First-principles data

r2SCAN+rVV10 run on amorphous Si3N4 slab terminated by NH2 (4.3 nm⁻²) and NH (4.3 nm⁻²), surface Si atom (bonded to 3 N, and to O of the adsorbate; 2.2 Å below the adsorbate-free surface's top heavy atom) beside reacted MeCHO (inserted into a surface Si-N bond), coverage 0.86 per nm² (remark: one small patch, and a learned potential made the glass; the surface is metastable, as it has a lower form; other products may be lower) finished: shortest Si-N bond distance = 1.70 angstrom, longest Si–N bond length = 1.73 angstrom, Si–O(ads) bond length = 1.67 angstrom